[r²SCAN] B in place of Si at the Σ = 5 (310) symmetric tilt grain boundary (tilt axis [001]) in fluorite NiSi2, substitutional at the most compressed Si site, one solute per 0.92 nm² (remark: not checked against measurements): segregation energy relative to a substitutional site in bulk NiSi2 (negative = favorable segregation) = 0.00 eV
[r²SCAN] B substituting for Si at the coincidence interface of Si-terminated NiSi2(111) with Ti-terminated TiN(111), substituting for Si 1.0 Å from the interface plane, one solute atom per 0.88 nm², matched at 7:12 surface cells, rotated by 10.9°, TiN strained by -2.8% and -2.8% (remark: not checked against measurements; an idealized interface, with no sites tried inside the TiN): segregation energy relative to a substitutional site in bulk NiSi2 (negative = favorable segregation) = -0.35 eV
[r²SCAN] Si substituting for Ni at the coincidence interface of Si-terminated NiSi2(111) with Si-terminated 3C-SiC(111), substituting for Ni 1.6 Å from the interface plane, one antisite atom per 1.13 nm², matched at 9:13 surface cells, rotated by 13.9°, SiC strained by 2.9% and 2.9% (remark: not checked against measurements; an idealized interface, with no sites tried inside the SiC): segregation energy relative to a substitutional site in bulk NiSi2 (negative = favorable segregation) = -0.27 eV